We ran r2SCAN+rVV10 on Na3PaPu2Te6 (space group C2/m) and found that its avg. Bader vol. (Na) is 10.2 Å³, its avg. Bader vol. (Pa) is 23.6 Å³, its avg. Bader vol. (Pu) is 23.9 Å³ and its avg. Bader vol. (Te) is 48.1 Å³.